Computed values

MACE-MPA-0 (machine-learned potential) predicts that HfTi3Si4 in Pm (-1.2% uniaxial strain along [001]) has an E_strain of 0.974 meV per atom and a stress along the uniaxial loading direction (positive for tension) of -1.693 GPa.

PBE gives ordered Ta0.75Nb0.25C in No. 221 ((001) biaxial strain, ε = +2.4%) (remark: doubtful) an E_strain of 23.92 meV per atom.

PET-OMat-S (machine-learned potential) predicts that tetragonal perovskite PbTiO3 (+1.2% strain applied along the [100] axis) has an E_strain of 0.727 meV per atom and a stress along the uniaxial loading direction (positive for tension) of 1.463 GPa.

GFN1-xTB (tight binding) gives ordered AlP0.5As0.5 in No. 156 (-1.6% strain applied along the [0001] axis) an E_strain of 2.120 meV per atom and a stress along the uniaxial loading direction (positive for tension) of -1.981 GPa.

RPBE gives zinc-blende AlAs in F-43m (+2.25% shear strain between [110] and [001]) an E_strain of 1.903 meV per atom and a shear stress τ of 1.126 GPa.

PET-OMat-S (machine-learned potential) predicts that MnZn in No. 221 ((110) biaxial strain, ε = -1%) has an E_strain of 1.794 meV per atom and a half-trace of the in-plane stress tensor (compression negative) of -2.183 GPa.

PET-OMat-S+D3(BJ) (machine-learned potential) predicts that ordered In0.2Ga0.8As in No. 44 ((001) biaxial strain, ε = -1%) has an E_strain of 1.413 meV per atom and a half-trace of the in-plane stress tensor (compression negative) of -0.961 GPa.

MS2 predicts that ordered Sn0.25Si0.25Ge0.5 in No. 156 ((0001) biaxial strain, ε = +0.75%) has an E_strain of 1.234 meV per atom and a half-trace of the in-plane stress tensor (compression negative) of 1.162 GPa.